Q: What does r²SCAN give for SrSn(AsO$_{4}$)$_{2}$ in #147?
A: The minimum As–O interatomic distance is 1.65 angstrom, the minimum Sn–O interatomic distance is 2.04 angstrom and the minimum Sr–O interatomic distance is 2.91 angstrom.

Task: estimate the r²SCAN+U result for the manganese tin oxide Mn$_{3}$SnO$_{8}$ in #3.
Answer: minimum Mn–O interatomic distance 1.86 angstrom and minimum Sn–O interatomic distance 2.02 angstrom

Q: What does r²SCAN give for SrCu2In in R-3m?
A: The minimum Cu–In interatomic distance is 2.61 angstrom and the minimum Sr–Cu interatomic distance is 3.03 angstrom.

Task: estimate the r²SCAN result for LiGaGeO4 in R-3.
Answer: minimum Ge–O interatomic distance 1.73 angstrom, minimum Ga–O interatomic distance 1.80 angstrom and minimum Li–O interatomic distance 1.87 angstrom

Q: What does r²SCAN+rVV10 give for the cesium cerium promethium sulfide Cs$_{4}$CePm$_{3}$S$_{8}$ in #166?
A: The minimum Pm–S interatomic distance is 2.85 angstrom, the minimum Ce–S interatomic distance is 2.87 angstrom and the minimum Cs–S interatomic distance is 3.48 angstrom.

Task: estimate the r²SCAN result for the Ca-Sn compound Ca$_{9}$Sn$_{5}$ in #148.
Answer: NN Sn–Sn separation 3.03 angstrom and minimum Ca–Sn interatomic distance 3.10 angstrom

Task: estimate the r²SCAN result for Rb$_{3}$(O$_{2}$)F$_{5}$ in #9.
Answer: NN O–O separation 1.20 angstrom, NN F–F separation 1.97 angstrom and minimum Rb–F interatomic distance 2.69 angstrom

Q: What does r²SCAN give for the yttrium titanium arsenide YTiAs$_{2}$ in #166?
A: The minimum Ti–As interatomic distance is 2.64 angstrom and the minimum Y–As interatomic distance is 2.85 angstrom.

Q: What does r²SCAN give for the silver copper selenide AgCu$_{3}$Se$_{3}$ in #148?
A: The minimum Cu–Se interatomic distance is 2.43 angstrom and the minimum Ag–Se interatomic distance is 2.83 angstrom.

Q: What does r²SCAN+U+rVV10 give for the potassium manganese tin chloride KMnSnCl$_{5}$ in #15?
A: The minimum Mn–Cl interatomic distance is 2.36 angstrom, the minimum Sn–Cl interatomic distance is 2.73 angstrom and the minimum K–Cl interatomic distance is 3.05 angstrom.

Q: What does r²SCAN give for the calcium gallium silicide Ca$_{3}$Ga$_{4}$Si$_{2}$ in #12?
A: The NN Ga–Ga separation is 2.41 angstrom, the minimum Ga–Si interatomic distance is 2.45 angstrom and the minimum Ca–Ga interatomic distance is 3.08 angstrom.

Task: estimate the r²SCAN result for Zn$_{3}$(AsO$_{4}$)$_{2}$·4H$_{2}$O in #2.
Answer: minimum H–O interatomic distance 0.98 angstrom, minimum As–O interatomic distance 1.68 angstrom and minimum Zn–O interatomic distance 1.94 angstrom

Task: estimate the r²SCAN+U+rVV10 result for the cesium rubidium chromium chloride Cs$_{2}$RbCr$_{2}$Cl$_{7}$ in #139.
Answer: minimum Cr–Cl interatomic distance 2.46 angstrom, minimum Cs–Cl interatomic distance 3.47 angstrom and minimum Rb–Cl interatomic distance 3.47 angstrom

Task: estimate the r²SCAN result for the Sr-Au-Ga compound Sr$_{2}$Au$_{2}$Ga in #15.
Answer: minimum Au–Ga interatomic distance 2.70 angstrom and minimum Sr–Au interatomic distance 3.23 angstrom

Task: estimate the r²SCAN+rVV10 result for the terbium erbium chloride TbErCl$_{6}$ in #5.
Answer: minimum Er–Cl interatomic distance 2.61 angstrom and minimum Tb–Cl interatomic distance 2.65 angstrom

Task: estimate the r²SCAN result for YNi2RhB in P4/mmm.
Answer: minimum Ni–B interatomic distance 2.01 angstrom, minimum Rh–B interatomic distance 2.07 angstrom and minimum Y–Rh interatomic distance 2.84 angstrom